Calculated properties

With r2SCAN with HSE06 band edges, we obtain for the point defect Pt_Sc in scandium aluminum nitride (ScAl7N8) (Cm) (chemically ordered alloy, growth conditions giving the lowest formation energy, Δμ(Pt) = -0.39 eV, Δμ(Sc) = -3.33 eV with respect to elemental Pt and Sc) (remark: the host itself is unstable; the chemical potentials are unsure; not checked against measurements) a formation energy with Fermi level at valence band top (charge +2) of 1.48 eV, a formation energy with Fermi level at valence band top (charge +1) of 2.67 eV, a formation energy with Fermi level at valence band top (charge 0) of 4.67 eV, a formation energy with Fermi level at valence band top (charge -1) of 7.79 eV, a formation energy with Fermi level at valence band top (charge -2) of 11.64 eV and a formation energy with Fermi level in mid gap of 4.67 eV.